DFT results

With RPBE, we obtain for Cl substituting for Ni at the Σ9 (221)[1-10] symmetric tilt grain boundary in CsCl-type NiAl (1.35 solute atoms per nm²) (remark: not checked against measurements; a lower structure may exist) an energy of segregation from the same kind of site in bulk NiAl to the most stable site (negative if bound) of -1.03 eV.